First-principles data

Compound & Space group & Case & Method & Remark & Result \\
\hline
TaTiRu$_3$ & Cmcm & - & DFT (PBEsol) & - & cell volume per atom 14.7 Å³ per atom \\
Na$_2$ZnO$_2$ & Ibam & - & GW (G₀W₀@r2SCAN) & - & calculated E$_g$ (direct) 3.478 eV \\
Co3GaAl2 & P4/mmm & - & MACE-MPA-0 (machine-learned potential) & - & Voigt–Reuss–Hill shear modulus 103.1 GPa; aggregate Young's modulus Y (VRH) 261.1 GPa; elastic constant C$_{11}$ 285.3 GPa; elastic constant C$_{12}$ 137.2 GPa; elastic constant C$_{13}$ 136.6 GPa; elastic constant C$_{33}$ 282.9 GPa \\
Zr$_2$As$_2$O & C2/m & - & HSE06 hybrid DFT & - & calculated E$_g$ 0.00 eV \\
KTlHfF$_6$ & P312 & - & r2SCAN meta-GGA & - & formation energy -3.38 eV atom⁻¹ \\
ZnSn$_5$ & Cmmm & - & DFT (PBEsol) & without LO-TO splitting & top zone-centre optical mode 130 cm^-1 \\
W$_2$Al & I4/mmm & - & HSE06 hybrid DFT & doubtful: the average over energy may be far from the value at the Fermi level itself, and can even change the other way & DOS near E$_F$ (about ±0.4 eV) 0.507 states/eV per atom \\
MgSc$_2$CSn & P4/mmm & - & BEEF-vdW & - & calculated E$_g$ 0.00 eV \\
FrYS$_2$ & P6$_3$/mmc & - & DFT (PBEsol) & without LO-TO splitting & top zone-centre optical mode 300 cm^-1 \\
NaIn2GaBr4 & P2/m & - & HSE06 hybrid DFT & - & calculated E$_g$ 1.82 eV \\
Ca2AlSbO6 & C2/m & - & SevenNet-0+D3(BJ) (machine-learned potential) & without LO-TO splitting & top zone-centre optical mode 783 cm^-1 \\
3R-MoSe$_2$ & - & ε$_{biax}$ = -1.2% in the (0001) plane & r2SCAN+rVV10 & - & elastic strain energy 4.272 meV atom⁻¹; mean in-plane stress (negative in compression) -2.770 GPa \\
BaZn$_2$Ni & R3m & - & OFR2 & - & DOS near E$_F$ (about ±0.2 eV) 0.644 states/eV per atom; ⟨v$_F$⟩ 4.556 10⁵ m/s \\
Al$_2$AsSb & P$\bar{4}$m2 & - & PET-MAD-S 1.6 (machine-learned potential) & - & bulk modulus B 58 GPa \\
NbRuCuAl & F$\bar{4}$3m & - & DFT (PBEsol) & - & bulk modulus B 203 GPa \\
TaV$_2$C$_3$ & P4/nmm & using the TaNb$_2$C$_3$ cell parameters & HSE06 hybrid DFT & - & DOS near E$_F$ (about ±0.4 eV) 0.462 states/eV per atom \\